First-principles data

r2SCAN gives oxygen grain boundary diffusion in fcc gold at the Σ9 (221)[1-10] symmetric tilt GB (remark: this method missed its lab check) an energy of the substitutional O above the most stable state of O there of 0.38 eV and an energy of the interstitial O above the most stable state of O there of 0.00 eV.